Relaxed structures from a DFT study of an ordered monolayer of the phosphonic acid C11H26NO3P (R-PO(OH)2 → RPO3H* + ½ H2, R = 11-aminoundecyl) on bare Rh(111)

They can include metastable forms, forms that only their symmetry keeps from distorting, and reference structures, such as a clean host or a free molecule. Many lattices were held, and may come from another functional. Learned potentials proposed many of the starting structures, and made any amorphous part.

A slab (22 C, 50 H, 2 N, 6 O, 2 P and 28 Rh atoms), relaxed in rev-vdW-DF2 with the first 14 atoms held:
110
Lattice="-6.6964 -6.9591 0 4.0178 -2.3197 0 0 0 42" pbc="T T F"
Rh -2.678 -7.732 1
Rh -4.018 -5.413 1
Rh -1.339 -5.413 1
Rh -2.679 -3.093 1
Rh 0 -3.093 1
Rh 2.679 -3.093 1
Rh 1.339 -0.773 1
Rh -5.357 -6.186 3.187
Rh -2.678 -6.186 3.187
Rh 0 -6.186 3.187
Rh -1.339 -3.866 3.187
Rh 1.339 -3.866 3.187
Rh 0 -1.546 3.187
Rh 2.679 -1.546 3.187
Rh -0.003 -4.642 5.346
Rh -1.342 -2.318 5.345
Rh -2.676 -9.274 5.357
Rh -4.014 -6.951 5.378
Rh -1.334 -6.953 5.4
Rh -2.682 -4.641 5.368
Rh 1.349 -2.317 5.358
Rh -2.664 -7.728 7.533
Rh -2.673 -3.075 7.529
Rh -0.003 -3.101 7.47
Rh 2.653 -3.125 7.537
Rh 1.345 -0.791 7.509
Rh -4.017 -5.411 7.588
Rh -1.329 -5.399 7.568
O 1.312 -0.761 9.625
O 2.748 -3.293 9.657
O -3.902 -5.458 9.759
O -1.337 -5.116 9.76
O -2.821 -7.964 9.9
H -3.798 -7.663 9.928
H 0.152 -5.206 10.052
O -2.87 -3.142 10.063
P -0.028 -0.273 10.182
P -2.704 -4.712 10.329
H 1.022 -2.443 11.658
C 0.099 -0.495 11.956
C -2.642 -4.861 12.142
H -0.677 -2.503 12.119
H -1.73 -6.824 12.18
H -5.716 -6.87 12.274
C 0.271 -1.974 12.321
H -1.766 -4.26 12.448
H -3.46 -6.837 12.503
H -3.53 -4.339 12.543
H 3.237 -2.375 12.454
C -2.529 -6.279 12.715
H 1.675 -4.04 13.563
C 0.682 -2.127 13.781
H 1.608 -1.543 13.956
H -0.012 -4.154 14.066
C -2.247 -6.284 14.226
C 0.916 -3.569 14.216
H -5.312 -5.903 14.253
H -1.324 -5.704 14.42
H -0.081 -1.665 14.436
H -3.009 -8.268 14.662
C -2.08 -7.686 14.819
H -3.055 -5.745 14.76
H -1.666 -3.256 15.531
C 1.349 -3.661 15.676
H 2.272 -3.066 15.818
H 0.66 -5.678 16.02
H -4.759 -7.323 16.23
C -2.433 -2.767 16.162
C -1.715 -7.712 16.306
H 0.586 -3.177 16.316
H -0.789 -7.127 16.466
H 0.24 -0.436 16.703
C -5.526 -6.811 16.844
H -2.5 -7.199 16.895
H -1.025 -4.752 17.502
C -2.01 -2.83 17.627
H -1.083 -2.239 17.765
H -2.719 -4.835 17.984
C -1.788 -4.252 18.129
H 2.559 -1.84 18.201
C -5.115 -6.871 18.317
H 1.244 -4.651 18.254
H -4.183 -6.291 18.46
H 0.865 -1.92 18.681
C 1.796 -1.338 18.827
H -5.879 -6.367 18.939
H -0.437 -6.272 19.45
C -1.37 -4.326 19.597
H -0.426 -3.764 19.732
H -2.133 -6.322 19.933
C -1.191 -5.762 20.082
H -0.884 -1.05 20.148
H -2.118 -3.809 20.227
C 2.211 -1.418 20.297
H -3.534 -7.831 20.45
H 1.443 -3.421 20.651
C 2.385 -2.857 20.783
H 1.46 -0.897 20.922
H -4.064 -5.476 21.371
C -0.779 -5.876 21.545
H 0.184 -5.343 21.704
N -4.752 -4.974 21.942
H -0.442 -2.554 22.085
H -1.529 -5.368 22.179
C 2.815 -2.963 22.242
H 3.768 -2.409 22.377
N -1.14 -2.058 22.649
H -4.436 -5.067 22.911
H 2.065 -2.462 22.882
H -0.833 -2.14 23.621

A slab (22 C, 50 H, 2 N, 6 O, 2 P and 28 Rh atoms), relaxed in rev-vdW-DF2 with the first 14 atoms held:
110
Lattice="-6.6964 -6.9591 0 4.0178 -2.3197 0 0 0 42" pbc="T T F"
Rh -2.678 -7.732 1
Rh -4.018 -5.413 1
Rh -1.339 -5.413 1
Rh -2.679 -3.093 1
Rh 0 -3.093 1
Rh 2.679 -3.093 1
Rh 1.339 -0.773 1
Rh -5.357 -6.186 3.187
Rh -2.678 -6.186 3.187
Rh 0 -6.186 3.187
Rh -1.339 -3.866 3.187
Rh 1.339 -3.866 3.187
Rh 0 -1.546 3.187
Rh 2.679 -1.546 3.187
Rh -1.341 -6.958 5.349
Rh -2.675 -4.638 5.349
Rh -2.68 -9.274 5.378
Rh -4.023 -6.963 5.355
Rh 0.006 -4.636 5.372
Rh -1.339 -2.317 5.372
Rh 1.332 -2.319 5.375
Rh -4.026 -5.418 7.469
Rh -1.337 -5.439 7.525
Rh -2.69 -3.107 7.53
Rh 2.677 -3.095 7.512
Rh -2.672 -7.72 7.572
Rh 0.007 -3.094 7.563
Rh 1.34 -0.774 7.561
O -2.699 -3.269 9.612
O -0.106 -3.179 9.676
O 1.37 -0.796 9.725
O -2.779 -7.427 9.821
O -1.304 -5.403 9.822
H -2.053 -6.081 9.996
H -0.119 -0.697 10.109
P -1.394 -3.825 10.169
O 2.91 -2.768 10.25
P -4.005 -8.158 10.386
H -3.616 -4.059 11.944
C -1.487 -3.655 11.96
H -1.497 -2.562 12.123
C -4.164 -7.799 12.151
H -4.336 -6.71 12.226
H 0.456 -1.423 12.301
H -0.559 -4.049 12.41
H -3.188 -8.012 12.628
H -2.626 -5.394 12.564
C -2.737 -4.294 12.574
H 1.587 -2.69 12.781
C 1.399 -1.602 12.847
H -1.097 -6.53 14.007
H 0.947 -5.032 14.006
C -2.984 -3.818 14.006
H -5.63 -7.042 14.343
C 1.226 -1.178 14.307
H -0.866 -1.694 14.423
C -4.232 -4.422 14.645
H -2.103 -4.05 14.634
H -4.128 -5.522 14.67
H 2.165 -1.368 14.867
H 0.215 -2.96 15.019
C 0.056 -1.863 15.011
H -0.566 -5.127 16.043
H -2.602 -6.632 16.079
C -0.472 -6.23 16.062
H 3.693 -2.587 16.413
C -0.166 -1.363 16.439
H 1.753 -4.186 16.522
H -1.605 -7.935 16.74
C -1.714 -6.835 16.712
H -3.607 -4.127 16.693
H 0.753 -1.524 17.038
C -1.357 -2.014 17.139
H -1.2 -3.11 17.192
H -4.09 -6.771 18.148
C -1.97 -6.322 18.128
H -2.081 -5.22 18.105
C 2.406 -3.787 18.544
H 2.22 -2.699 18.481
H 0.321 -4.35 18.611
H -3.065 -8.041 18.833
C -3.199 -6.944 18.787
H -1.08 -6.523 18.755
C 1.224 -4.455 19.243
H -0.7 -1.586 19.162
H -2.604 -3.224 19.321
H -3.618 -5.318 20.148
H -5.582 -6.941 20.211
C -3.473 -6.416 20.194
C 0.93 -3.894 20.635
H 0.703 -2.815 20.553
H -1.142 -4.506 20.69
H -2.582 -6.583 20.827
H -4.502 -8.152 20.943
C -4.688 -7.065 20.852
C -0.236 -4.607 21.317
H 1.84 -3.965 21.264
H -0.031 -5.692 21.382
C -4.996 -6.506 22.236
H -5.191 -5.42 22.177
C -0.544 -4.09 22.717
H -0.741 -2.997 22.661
N -6.205 -7.14 22.79
H -2.515 -4.694 22.795
H -4.099 -6.636 22.879
H 0.67 -1.175 22.96
N -1.647 -4.856 23.315
H 0.346 -4.222 23.36
H -6.438 -6.726 23.696
H -1.825 -4.553 24.276

A slab (22 C, 50 H, 2 N, 6 O, 2 P and 28 Rh atoms), relaxed in rev-vdW-DF2 with the first 14 atoms held:
110
Lattice="-6.6964 -6.9591 0 4.0178 -2.3197 0 0 0 42" pbc="T T F"
Rh -2.678 -7.732 1
Rh -4.018 -5.413 1
Rh -1.339 -5.413 1
Rh -2.679 -3.093 1
Rh 0 -3.093 1
Rh 2.679 -3.093 1
Rh 1.339 -0.773 1
Rh -5.357 -6.186 3.187
Rh -2.678 -6.186 3.187
Rh 0 -6.186 3.187
Rh -1.339 -3.866 3.187
Rh 1.339 -3.866 3.187
Rh 0 -1.546 3.187
Rh 2.679 -1.546 3.187
Rh -4.016 -6.953 5.335
Rh -0.001 -0.001 5.335
Rh -1.328 -6.948 5.365
Rh -2.678 -4.635 5.367
Rh -0.001 -4.635 5.389
Rh -1.344 -2.321 5.388
Rh 1.34 -2.332 5.375
Rh -5.339 -7.718 7.486
Rh -2.683 -7.74 7.476
Rh -4.05 -5.442 7.541
Rh -1.347 -5.425 7.55
Rh -2.676 -3.082 7.546
Rh 0.011 -3.081 7.567
Rh 2.703 -3.064 7.566
O -4.037 -5.608 9.65
O -1.464 -5.38 9.715
O -0.057 -3.016 9.673
O 3.011 -2.92 9.709
O -2.92 -3.306 9.942
H 0.125 -5.319 9.977
P -2.823 -4.902 10.234
H 2.094 -1.766 10.221
P -0.087 -1.652 10.361
O 1.386 -1.066 10.457
C -2.844 -5.061 12.031
H -1.692 -2.184 12.005
H -2.141 -7.121 12.068
C -0.642 -1.857 12.062
H -3.89 -6.945 12.256
H 0.254 -3.807 12.323
H -1.926 -4.566 12.397
H -3.701 -4.467 12.404
H -0.631 -0.856 12.531
C -2.922 -6.503 12.553
C 0.202 -2.844 12.868
H 1.24 -2.473 12.934
C -2.749 -6.529 14.074
H -2.135 -8.603 14.242
H -1.411 -3.389 14.198
H -1.761 -6.097 14.331
C -0.353 -3.078 14.271
H -3.868 -8.335 14.517
H -3.5 -5.856 14.538
H 0.471 -5.064 14.478
C -2.862 -7.913 14.717
H -0.359 -2.121 14.827
C 0.417 -4.126 15.067
H 1.463 -3.794 15.204
C -2.612 -7.869 16.228
H -1.256 -4.751 16.28
H -1.603 -7.45 16.412
C -0.211 -4.421 16.426
H 0.658 -0.66 16.457
H -3.325 -7.158 16.694
H -3.405 -4.091 16.654
H 2.957 -2.682 16.765
C -2.725 -9.224 16.928
H -0.269 -3.483 17.012
C 0.54 -5.471 17.239
H -2.436 -2.814 17.398
C -6.459 -6.84 18.431
H -1.133 -6.141 18.438
H -5.441 -6.432 18.593
C -0.108 -5.755 18.591
H 0.802 -1.961 18.629
H -3.138 -8.441 18.907
H -3.235 -5.383 18.945
H -0.904 -1.638 18.977
H -0.223 -4.801 19.139
C 0.12 -1.239 19.125
C -3.332 -4.406 19.46
H -2.3 -4.021 19.569
C 0.434 -1.21 20.622
H -5.228 -7.797 20.772
H -0.904 -7.408 20.766
H 0.925 -3.321 20.766
C -3.932 -4.6 20.85
H -0.23 -0.479 21.124
H -0.761 -2.93 21.163
H -0.086 -5.928 21.305
C 0.283 -2.581 21.283
H -2.865 -6.417 21.38
C -3.024 -5.397 21.781
H -2.03 -4.916 21.804
C 0.638 -2.59 22.767
H 1.686 -2.259 22.889
H -4.473 -6.083 23.232
C -3.537 -5.478 23.212
N 0.529 -3.945 23.326
H 0.003 -1.84 23.29
H -0.452 -4.24 23.406
H -3.796 -4.465 23.559
H -2.223 -6.95 23.825
N -2.487 -6 24.102
H 0.908 -3.974 24.275
H -2.819 -6.054 25.067

A slab (22 C, 50 H, 2 N, 6 O, 2 P and 28 Rh atoms), relaxed in rev-vdW-DF2 with the first 14 atoms held:
110
Lattice="-6.6964 -6.9591 0 4.0178 -2.3197 0 0 0 42" pbc="T T F"
Rh -2.678 -7.732 1
Rh -4.018 -5.413 1
Rh -1.339 -5.413 1
Rh -2.679 -3.093 1
Rh 0 -3.093 1
Rh 2.679 -3.093 1
Rh 1.339 -0.773 1
Rh -5.357 -6.186 3.187
Rh -2.678 -6.186 3.187
Rh 0 -6.186 3.187
Rh -1.339 -3.866 3.187
Rh 1.339 -3.866 3.187
Rh 0 -1.546 3.187
Rh 2.679 -1.546 3.187
Rh -1.345 -2.325 5.348
Rh 1.34 -2.319 5.342
Rh -6.681 -6.965 5.366
Rh -4.014 -6.96 5.367
Rh -1.342 -6.953 5.371
Rh -2.678 -4.627 5.394
Rh -0.006 -4.644 5.364
Rh -2.659 -7.757 7.513
Rh -4.018 -5.416 7.499
Rh -0.008 -3.084 7.489
Rh 2.672 -3.121 7.485
Rh -1.355 -5.419 7.59
Rh -2.688 -3.078 7.602
Rh 1.332 -0.81 7.575
O -2.598 -8.08 9.521
O -1.354 -5.482 9.748
O 1.503 -1.142 9.665
O 1.185 -5.001 9.755
P -3.862 -7.746 10.326
H -2.877 -5.838 10.345
H -1.398 -3.005 10.359
P -0.168 -4.828 10.483
O -3.777 -6.178 10.666
O -0.493 -3.296 10.733
H 3.199 -2.762 11.497
C -3.685 -8.689 11.852
H -3.661 -4.29 11.907
C 0.047 -5.572 12.108
H -2.743 -8.349 12.321
H 0.922 -2.011 12.327
H -2.067 -5.926 12.464
H 0.901 -5.058 12.588
C 1.85 -1.718 12.848
C -1.181 -5.583 13.026
H -5.006 -7.655 13.242
H -1.408 -4.56 13.38
H 2.371 -3.682 13.569
H -4.725 -5.208 13.816
C 2.132 -2.688 13.998
C -0.958 -6.523 14.212
H 0.068 -3.138 14.47
H 3.051 -2.372 14.532
H -3.05 -6.944 14.581
H -0.068 -6.196 14.784
C 0.993 -2.845 15.003
C -2.152 -6.646 15.157
H 0.77 -1.869 15.479
H -2.389 -5.658 15.596
H 1.574 -4.842 15.589
H -5.685 -6.325 15.814
C 1.317 -3.881 16.079
C -1.899 -7.661 16.27
H -0.728 -4.417 16.549
H 2.232 -3.573 16.62
H -3.975 -8.104 16.706
H -0.988 -7.37 16.827
C 0.192 -4.116 17.086
C -3.054 -7.828 17.255
H -3.228 -3.807 17.616
H -0.055 -3.163 17.595
H -3.273 -6.857 17.742
H 0.137 -0.57 17.831
C 0.546 -5.176 18.13
C -2.761 -8.881 18.324
H -1.491 -5.715 18.636
H 1.473 -4.876 18.656
H 1.874 -2.381 18.799
H -5.851 -6.285 18.862
C -0.558 -5.424 19.156
C 2.805 -2.11 19.334
H -4.011 -5.132 19.663
H -0.791 -4.475 19.679
H -4.104 -8.103 19.831
H -0.7 -1.818 19.886
C -0.198 -6.496 20.187
C 3.113 -3.171 20.389
H -2.236 -6.981 20.732
H -3.267 -3.901 20.687
H 1.054 -3.614 20.887
H 0.035 -0.587 20.913
C -1.288 -6.709 21.237
C 1.994 -3.354 21.413
H -4.736 -6.415 21.715
H -1.496 -5.762 21.772
H -1.486 -3.062 21.92
H 1.792 -2.4 21.935
C -4.96 -5.468 22.259
C -1.716 -2.109 22.451
H -2.875 -8.246 22.818
H -4.029 -5.2 22.792
H 0.359 -4.894 22.972
H -0.798 -1.842 23.004
N -2.011 -7.912 23.255
N 1.209 -4.542 23.421
H -5.78 -6.271 23.979
H -2.572 -2.881 24.165

A slab (22 C, 50 H, 2 N, 6 O, 2 P and 28 Rh atoms), relaxed in rev-vdW-DF2 with the first 14 atoms held:
110
Lattice="-6.6964 -6.9591 0 4.0178 -2.3197 0 0 0 42" pbc="T T F"
Rh -2.678 -7.732 1
Rh -4.018 -5.413 1
Rh -1.339 -5.413 1
Rh -2.679 -3.093 1
Rh 0 -3.093 1
Rh 2.679 -3.093 1
Rh 1.339 -0.773 1
Rh -5.357 -6.186 3.187
Rh -2.678 -6.186 3.187
Rh 0 -6.186 3.187
Rh -1.339 -3.866 3.187
Rh 1.339 -3.866 3.187
Rh 0 -1.546 3.187
Rh 2.679 -1.546 3.187
Rh 0.003 -4.642 5.339
Rh -1.333 -2.317 5.327
Rh -2.676 -9.275 5.371
Rh -4.02 -6.957 5.385
Rh -1.33 -6.951 5.402
Rh -2.679 -4.648 5.359
Rh 1.35 -2.314 5.377
Rh -2.677 -7.737 7.506
Rh -2.678 -3.088 7.472
Rh -0.008 -3.112 7.482
Rh 2.656 -3.124 7.539
Rh -4.017 -5.425 7.6
Rh -1.322 -5.402 7.577
Rh 1.34 -0.784 7.585
O 2.675 -3.623 9.577
O -3.799 -5.617 9.693
O -1.289 -4.953 9.679
O 1.207 -0.877 9.709
H -4.043 -8.154 10.35
H 0.111 -5.444 10.355
P -2.646 -4.941 10.44
P -0.174 -0.727 10.386
O -3.143 -8.477 10.709
O -3.065 -3.457 10.821
H -1.872 -6.748 11.696
H 0.157 -2.658 11.659
C -0.039 -1.608 11.949
C -2.28 -5.768 11.996
H 1.86 -4.144 12.314
H -4.311 -6.378 12.437
H -1.455 -5.199 12.465
H 0.874 -1.244 12.455
C -1.257 -1.525 12.875
C -3.441 -5.956 12.974
H 2.613 -2.802 13.211
H -3.763 -4.978 13.377
H -2.742 -7.869 13.682
H -0.848 -3.466 13.719
C -3.041 -6.895 14.116
C -1.082 -2.447 14.083
H 0.833 -5.148 14.418
H -5.062 -7.458 14.645
H -2.135 -6.498 14.617
H -0.195 -2.13 14.667
C -2.297 -2.524 15.007
C -4.139 -7.113 15.154
H 1.489 -3.841 15.414
H -4.403 -6.146 15.625
H -1.834 -4.505 15.733
H 3.189 -2.133 15.766
C -3.761 -8.123 16.239
C -2.085 -3.512 16.155
H -0.157 -6.271 16.514
H -1.195 -3.204 16.74
H -2.836 -7.789 16.75
H 0.901 -1.687 16.753
C -3.28 -3.656 17.097
C 1.829 -1.374 17.273
H 0.496 -4.992 17.545
H -2.788 -5.658 17.749
H -5.109 -7.365 17.754
H 2.404 -3.375 17.871
C -3.033 -4.679 18.205
C 2.166 -2.405 18.35
H -1.092 -7.47 18.6
H -2.131 -4.383 18.779
H 0.114 -2.895 18.82
H 3.09 -2.099 18.881
C -4.206 -4.852 19.169
C 1.035 -2.598 19.36
H -0.434 -6.196 19.632
H -3.666 -6.852 19.796
H 0.798 -1.628 19.837
H 1.569 -4.605 19.965
C -3.931 -5.884 20.263
C 1.335 -3.634 20.444
H -5.99 -6.439 20.665
H -3.032 -5.573 20.833
H -0.742 -4.083 20.862
H 2.248 -3.343 20.999
C -5.102 -6.088 21.223
C 0.175 -3.814 21.426
H -1.366 -7.439 21.678
H -4.483 -8.051 21.894
H -0.043 -2.852 21.928
H -3.312 -3.519 21.956
C -4.792 -7.087 22.333
C 0.439 -4.898 22.474
H -3.922 -6.71 22.916
H -1.532 -5.342 22.88
H 1.324 -4.622 23.076
N -5.983 -7.331 23.163
N -0.662 -5.192 23.401
H -2.221 -8.793 23.662
H 0.921 -1.071 23.881
H -0.839 -4.39 24.013

A slab (11 C, 25 H, 1 N, 3 O, 1 P and 16 Rh atoms), relaxed in rev-vdW-DF2 with the first 8 atoms held:
57
Lattice="-2.6785 -4.6394 0 4.0178 -2.3197 0 0 0 42" pbc="T T F"
Rh 1.339 -5.413 1
Rh 0 -3.093 1
Rh 2.679 -3.093 1
Rh 1.339 -0.773 1
Rh -1.339 -3.866 3.187
Rh 1.339 -3.866 3.187
Rh 0 -1.547 3.187
Rh 2.679 -1.547 3.187
Rh 0.007 -4.64 5.367
Rh -1.334 -2.335 5.384
Rh 1.34 -2.325 5.351
Rh 0.004 -0.003 5.354
Rh 2.692 -3.09 7.49
Rh 1.338 -0.784 7.505
Rh 1.345 -5.43 7.557
Rh 0.018 -3.075 7.562
O 0.326 -3.042 9.649
O 1.192 -5.487 9.698
H -1.882 -4.271 10.238
P 0.311 -4.4 10.356
O -1.169 -4.972 10.463
H -1 -1.833 11.479
H 2.311 -2.578 11.824
C 0.909 -4.21 12.042
C 2.325 -3.629 12.163
H 0.863 -5.22 12.488
H 0.177 -3.595 12.593
H 0.926 -1.358 13.17
H -2.437 -4.431 13.579
C 2.82 -3.73 13.609
H -1.227 -2.473 13.922
C 0.208 -0.864 13.851
H 2.106 -3.213 14.279
H 0.11 -5.582 14.924
H -0.612 -4.026 15.335
C 0.657 -1.027 15.304
C -0.631 -5.103 15.592
H 0.637 -2.102 15.57
H -0.081 -0.545 15.973
H 1.937 -5.196 16.657
C -0.191 -5.278 17.046
H 1.212 -3.639 17.051
C 1.2 -4.711 17.327
H 2.473 -1.716 17.299
H -0.93 -4.803 17.72
H -0.246 -2.407 18.334
H 3.032 -3.176 18.728
C 1.658 -4.859 18.779
C -0.979 -1.925 19.011
H 1.68 -5.926 19.07
H 0.918 -4.379 19.448
H 1.518 -1.844 19.964
C -0.48 -2.042 20.446
N 0.834 -1.389 20.577
H -0.485 -3.112 20.744
H 2.834 -3.841 21.122
H 1.195 -1.482 21.53

A slab (11 C, 25 H, 1 N, 3 O, 1 P and 16 Rh atoms), relaxed in rev-vdW-DF2 with the first 8 atoms held:
57
Lattice="-2.6785 -4.6394 0 4.0178 -2.3197 0 0 0 42" pbc="T T F"
Rh 1.339 -5.413 1
Rh 0 -3.093 1
Rh 2.679 -3.093 1
Rh 1.339 -0.773 1
Rh -1.339 -3.866 3.187
Rh 1.339 -3.866 3.187
Rh 0 -1.547 3.187
Rh 2.679 -1.547 3.187
Rh -2.663 -4.637 5.374
Rh 0.003 -4.642 5.367
Rh -1.334 -2.321 5.352
Rh 1.341 -2.319 5.361
Rh 1.353 -5.417 7.524
Rh 0.011 -3.083 7.535
Rh 2.686 -3.098 7.479
Rh 1.329 -0.799 7.572
O 1.361 -5.196 9.674
O 1.477 -0.95 9.729
O -0.188 -3.235 9.947
H -1.188 -2.983 9.958
P -0.01 -4.806 10.252
H 2.099 -4.001 11.904
C 0.152 -4.961 12.045
H 0.404 -6.021 12.232
H -0.831 -4.774 12.514
C 1.239 -4.026 12.601
H 0.849 -2.992 12.627
H -0.396 -1.073 13.731
H 2.155 -5.466 13.929
C 1.749 -4.437 13.982
C 2.834 -3.494 14.505
H 2.407 -2.48 14.639
H 0.909 -4.481 14.704
H -1.38 -5.167 15.527
H -0.097 -2.639 15.666
C -0.538 -1.634 15.811
C 0.538 -0.675 16.32
H 1.429 -6.636 16.494
H 2.699 -4.078 16.588
H 0.36 -4.638 17.322
H 1.694 -2.142 17.413
C 1.229 -1.153 17.596
C -0.392 -4.82 18.116
H -0.862 -3.837 18.312
H 0.468 -1.324 18.383
H 2.11 -4.121 19.134
H 0.805 -6.279 19.173
C 0.315 -5.308 19.381
C 1.346 -4.315 19.915
H 0.864 -3.34 20.118
H -0.433 -5.519 20.169
H -1.511 -3.461 20.995
H -0.275 -1.322 20.987
C 2.04 -4.789 21.187
N 2.988 -3.774 21.667
H 1.285 -4.951 21.976
H -0.58 -1.76 22.534

A slab (11 C, 25 H, 1 N, 3 O, 1 P and 16 Rh atoms), relaxed in rev-vdW-DF2 with the first 8 atoms held:
57
Lattice="-2.6785 -4.6394 0 4.0178 -2.3197 0 0 0 42" pbc="T T F"
Rh 1.339 -5.413 1
Rh 0 -3.093 1
Rh 2.679 -3.093 1
Rh 1.339 -0.773 1
Rh -1.339 -3.866 3.187
Rh 1.339 -3.866 3.187
Rh 0 -1.547 3.187
Rh 2.679 -1.547 3.187
Rh 0.006 -4.639 5.349
Rh 2.681 -4.631 5.352
Rh 1.351 -2.311 5.39
Rh 0.002 -0.003 5.367
Rh -1.331 -5.403 7.549
Rh 1.34 -5.406 7.494
Rh 0.001 -3.104 7.492
Rh 2.668 -3.113 7.584
O -1.418 -4.962 9.595
O 2.749 -3.269 9.735
H 1.363 -2.74 10.444
P 0.117 -0.919 10.432
O 0.525 -2.383 10.897
H 0.91 -5.884 11.492
C 1.246 -6.858 11.898
H -0.654 -4.144 12.095
H 3.082 -2.623 12.488
C -1.515 -4.349 12.753
H 2.091 -4.591 13.137
H -1.294 -5.279 13.309
C -1.681 -3.179 13.723
H 0.428 -2.749 13.907
H 1.464 -5.673 14.382
C -0.442 -2.909 14.575
H 3.181 -3.125 14.898
H -0.203 -3.806 15.177
C -0.607 -1.706 15.502
H 1.503 -1.276 15.732
H 2.525 -4.18 16.15
C 0.615 -1.432 16.377
H 1.561 -6.287 16.694
H 0.84 -2.331 16.983
C -2.24 -4.868 17.301
H -0.133 -4.45 17.558
H 3.56 -2.701 17.934
C -1.029 -4.6 18.193
H 2.564 -4.819 18.505
H -0.815 -5.491 18.814
C -1.207 -3.392 19.112
H 0.906 -2.934 19.305
H 1.936 -5.879 19.771
C 0.032 -3.104 19.961
H -0.419 -1.011 20.272
H 0.267 -3.999 20.569
C -0.137 -1.894 20.871
H -0.989 -2.083 21.563
N 1.122 -1.579 21.567
H 1.394 -2.36 22.172
H 1.004 -0.763 22.172

A slab (11 C, 25 H, 1 N, 3 O, 1 P and 16 Rh atoms), relaxed in rev-vdW-DF2 with the first 8 atoms held:
57
Lattice="2.6785 4.6394 0 -5.3571 0 0 0 0 42" pbc="T T F"
Rh -2.679 1.546 1
Rh 0 1.546 1
Rh -1.339 3.866 1
Rh 1.339 3.866 1
Rh -4.018 0.773 3.187
Rh -1.339 0.773 3.187
Rh -2.679 3.093 3.187
Rh 0 3.093 3.187
Rh -2.68 0 5.383
Rh -1.344 2.314 5.373
Rh 1.339 2.324 5.362
Rh -2.668 4.638 5.357
Rh -0.003 1.543 7.487
Rh 1.344 3.881 7.525
Rh -2.699 1.535 7.568
Rh -1.331 3.854 7.57
O -2.899 1.59 9.711
O -1.307 3.654 9.741
O 1.553 4.006 9.924
H 0.603 3.739 10.082
P -2.582 2.975 10.253
H -0.585 1.822 11.801
C -2.451 2.926 12.053
H -2.17 3.952 12.349
C -1.4 1.914 12.545
H -3.444 2.724 12.491
H -1.858 0.91 12.606
H -4.409 1.067 13.684
H -0.301 3.303 13.775
C -0.804 2.322 13.895
C 0.195 1.312 14.459
H -1.615 2.491 14.63
H -0.326 0.359 14.681
H -2.725 0.505 15.493
H 1.45 2.75 15.472
C 0.916 1.808 15.712
C -3.447 0.797 16.282
H 0.173 2.075 16.488
H -1.306 4.506 16.555
H -2.139 2.244 17.216
H 1.696 4.637 17.286
C -2.683 1.319 17.498
C -1.695 0.307 18.076
H -3.403 1.624 18.282
H 0.44 4.029 18.375
H -0.403 1.776 19.016
H -1.86 4.198 19.033
C -0.921 0.834 19.284
C -2.587 4.464 19.822
H -1.642 1.086 20.084
H -3.121 3.531 20.088
H -4.019 1.293 20.804
C -4.503 0.327 21.042
N -0.771 4.012 21.422
H -1.17 3.077 21.547
H 0.126 0.532 21.858
H -0.344 4.272 22.315

A slab (11 C, 25 H, 1 N, 3 O, 1 P and 20 Rh atoms), relaxed in rev-vdW-DF2 with the first 10 atoms held:
61
Lattice="-5.3571 -4.6394 0 4.0178 -2.3197 0 0 0 42" pbc="T T F"
Rh -1.339 -5.413 1
Rh -2.679 -3.093 1
Rh 0 -3.093 1
Rh 2.679 -3.093 1
Rh 1.339 -0.773 1
Rh -4.018 -3.866 3.187
Rh -1.339 -3.866 3.187
Rh 1.339 -3.866 3.187
Rh 0 -1.547 3.187
Rh 2.679 -1.547 3.187
Rh 4.015 -2.321 5.339
Rh -2.675 -4.635 5.358
Rh 0.005 -4.636 5.371
Rh -1.34 -2.335 5.393
Rh 1.334 -2.326 5.352
Rh -4.014 -5.407 7.502
Rh -1.349 -5.432 7.514
Rh 2.698 -3.071 7.505
Rh -2.675 -3.107 7.581
Rh 0.013 -3.067 7.577
O -2.823 -3.156 9.716
O 0.322 -3.031 9.663
H -1.86 -4.258 10.285
P 0.331 -4.382 10.388
O -1.149 -4.948 10.543
H -0.952 -1.643 11.365
H 2.266 -2.42 11.647
C 1.001 -4.143 12.042
C 2.37 -3.444 12.05
H -2.952 -2.826 12.502
H 0.26 -3.57 12.628
H 1.009 -0.84 12.867
H -1.169 -6.283 13.204
C -1.062 -1.082 13.462
C 0.285 -0.366 13.56
H -0.954 -2.116 13.846
H 2.234 -2.908 14.144
H -2.435 -4.72 14.432
H -3.303 -3.228 14.819
C -4.509 -5.016 14.983
C -3.176 -4.282 15.131
H 0.969 -1.425 15.32
H -5.25 -4.565 15.673
H -0.542 -4.018 15.99
H -1.414 -2.524 16.354
C -2.61 -4.316 16.552
C -1.281 -3.572 16.685
H -2.479 -5.368 16.871
H -3.35 -3.872 17.247
H 1.366 -3.277 17.517
H 0.463 -1.781 17.849
C -0.704 -3.577 18.102
C 0.621 -2.82 18.196
H -0.566 -4.623 18.44
H -1.438 -3.121 18.794
H -2.959 -5.779 19.26
C 1.201 -2.777 19.604
N 2.509 -2.1 19.598
H 1.355 -3.806 19.976
H 0.459 -2.297 20.277
H 2.884 -2.032 20.548
